## the reaction Si3H8* → SiH3SiH2SiH2* + H* on Si-terminated PtSi(011) (axes b < a < c) precovered with 6.3 Cl per nm², 1.58 nm² cell
harmonic transition-state theory on RPBE//rev-vdW-DF2 results
remark: the surface itself rearranges
log10 of the site-normalized backward rate constant in s⁻¹ at unit coverages, 300 °C: 6.6
log10(reaction probability per collision from the gas) at 300 °C, site blocking by the layer ignored: -24.1

## unpassivated (110) face of rutile-structured TiO2, ordered monolayer of the phosphonic acid C11H25O4P (R-PO(OH)2 → RPO3H* + H*, R = 11-hydroxyundecyl, H* on a surface anion), areal density 5.23 nm⁻², 2-molecule supercell
rev-vdW-DF2 results
remark: not checked against measurements; sensitive to the slab's thickness; not every molecule is bonded to the surface; protons moved, so the layer isn't quite the equation's product
ΔE_rxn per molecule (vs uncoated surface + gas, negative if favourable): -2.85 eV
grafting energy per unit area from the vapour onto the ungrafted surface (negative = favourable): -14.9 eV/nm²

## cleavage of the Si–Si bond in the Si cluster model Si(OH)3-SiH2F by aqueous F⁻, microsolvated by 3 extra waters, 1 mol/L etchant, associative route
B3LYP-D4/C-PCM results
remark: this method missed its lab check
Gibbs free energy at 25 °C of the upper point relative to the lower point (points taken from the ωB97M-V barrier): 69.0 kJ/mol

## BN (F-43m), N on B's site, charge -1, Cs symmetry, atom: the defect's N, with 2 N as neighbours
r2SCAN results
largest wavenumber from the one-atom partial Hessian (rest of the lattice frozen): 808 cm^-1
Einstein wavenumber along the intermediate principal axis (all other atoms fixed): 748 cm^-1
lowest vibrational wavenumber from the single-atom partial Hessian (all other atoms frozen): 553 cm^-1

## CH dissociation (CH* → C* + H*) on Rh(211) with atomic carbon preadsorbed at 5.6 nm⁻², 1.07 nm² surface supercell
r2SCAN+rVV10//rev-vdW-DF2 results
remark: the same calculation in rev-vdW-DF2 missed its lab check on clean surfaces' barriers; the layer has a lower arrangement that the search missed; the surface itself rearranges; counts from the reactant's rearranged layer; the slab's lower magnetic state isn't used
transition-state destabilisation relative to the clean surface, both energies referenced to the gas (positive = less stable): 0.74 eV

## Ta_S in free-standing monolayer 2H-MoS2
rev-vdW-DF2 results
remark: not checked against measurements
formation energy of the neutral defect with respect to body-centered cubic tantalum and α-sulfur: 4.87 eV

## amorphous In-Ga-Zn oxide (In:Ga:Zn = 1:2:1), O atom (bonded to 1 Ga and 3 Zn at 1.90 to 2.12 Å), defect-free, quenched sample 8
HSE06 on r2SCAN geometries results
remark: such values missed their lab check; a learned potential made the glass
nuclear quadrupole coupling constant C_Q of ¹⁷O: 1.88 MHz

## BBr3 + SiH2Cl2 → BBr2SiHCl2 + HBr (silylation, gas phase)
transition-state theory with Eckart tunneling on r2SCAN-D4//ωB97X-D3(BJ) results
remark: not checked against measurements
log10(k_∞/cm³ molecule⁻¹ s⁻¹) at 100 °C: -33.1
log10(k_∞/cm³ molecule⁻¹ s⁻¹) at 200 °C: -29.2
log10(k_∞/cm³ molecule⁻¹ s⁻¹) at 300 °C: -26.7
log10(k_∞/cm³ molecule⁻¹ s⁻¹) at 400 °C: -24.9

## a-GaZnO (Ga:Zn = 1:2), O atom (bonded to 1 Ga and 3 Zn; 3.82 Å from the defect) at an O vacancy (charge +2; the missing O was bonded to 1 Ga and 3 Zn; nearest metals Zn at 2.1 Å, Zn at 2.3 Å, Zn at 2.5 Å, Ga at 3.1 Å and Zn at 3.3 Å)
r2SCAN results
remark: such values missed their lab check; a learned potential made the glass; includes a lasting rearrangement of the glass
nuclear quadrupole coupling constant C_Q of ¹⁷O: 1.47 MHz
asymmetry parameter η of the electric field gradient tensor: 0.46

## otherwise clean InP(110) surface, reaction C2H5* + H* → C2H6(g) (recombinative desorption) at two top atoms that face each other across a trough (In-C2H5 and P-H), surface cell area 1.47 nm²
HSE06-D3(BJ)//r2SCAN+rVV10 results
remark: not checked against measurements
ΔE to the non-interacting products (reaction energy): -0.43 eV
pre-desorption reaction energy (to adsorbed products): -0.76 eV
product desorption energy: 0.33 eV

## Hf solute atom at the Σ9 (114) symmetric tilt grain boundary about the [1-10] axis in body-centred cubic Mo, solute at the Mo site with the most free volume, 1 atom per 0.84 nm²
r2SCAN results
remark: this method missed its lab check
segregation energy relative to a substitutional site in bulk Mo (negative = favorable segregation): -1.27 eV

## wurtzite AlN with Ca on 8.33% of the cation sites and Zr on 8.33% of the cation sites, (0001) film at 0% biaxial strain, one quasi-random Al40Ca4Zr4N48 cell, lowest unconstrained path found for polarization reversal in 48 formula units
HSE06 on r2SCAN+rVV10 geometries results
calculated E_gap (at the transition state): 3.2 eV